[r2SCAN] intermetallic Ag5Au4Al (space group P-1): ρλ product along the least favorable axis = 12.7 ×10⁻¹⁶ Ω m²
[r2SCAN] iridium monoboride (IrB) (space group Cmcm): ρλ product along the least favorable axis = 50.7 ×10⁻¹⁶ Ω m²